Task: estimate the DFT-PBEsol result for tetragonal ZrOSe (P4/nmm, No. 129) (using the ZrOS cell parameters) (remark: doubtful: the gap is so narrow that the bands may be crossed or inverted).
Answer: calculated lowest direct band-gap energy E_dir 0.058 eV

Q: What does rev-vdW-DF2 give for hexagonal CaAgP (P6₃/mmc, No. 194)?
A: The calculated bandgap is 0.15 eV.

Task: estimate the SG4 result for tetragonal Zr₂In (I4/mmm, No. 139).
Answer: lowest optical phonon frequency at Γ (imaginary shown as negative) 109.0 cm-1

Task: estimate the DFT-r2SCAN result for hexagonal SrPtP (P6̄m2, No. 187).
Answer: mean atomic volume 22.0 Å^3/atom

Task: estimate the PET-OMAD-S (machine-learned potential) result for rhombohedral B₇P₄Sb₃ (R3m, No. 160).
Answer: formation enthalpy 0.04 eV atom⁻¹

Task: estimate the MACE-MPA-0 (machine-learned potential) result for L21 TiFe₂Ge.
Answer: formation enthalpy -0.45 eV atom⁻¹

Task: estimate the DFT-r2SCAN result for monoclinic Ga₃SiCN₃ (Pm, No. 6).
Answer: static dielectric constant 10.1

Task: estimate the DFT-r2SCAN result for tetragonal K₂Na₂OSe (P4mm, No. 99) ((100) biaxial strain, ε = +0.8%).
Answer: lattice parameter c 7.134 Å, mass density 2.677 g/cm^3, average nearest-neighbor distance 2.714 Å, minimum first-shell coordination distance d_min of Na 2.489 Å and maximum first-shell Na–neighbour separation r_max 2.512 Å